DFT results

With rev-vdW-DF2, we obtain for the band of the umbrella of CH3 bonded to Si (3 modes per cell) at the reacting site before the step O-SiMe3* + HfCl4 → O-HfCl3* + SiMe3Cl (earlier: SiMe3(NMe2) binds at O-H and loses NMe2 as HNMe2) on α-cristobalite SiO2(101) with 4.9 single silanols per nm² (1.6 nm² cell) (remark: not checked against measurements) an infrared intensity (per cell, field normal to the surface) of 17 km/mol.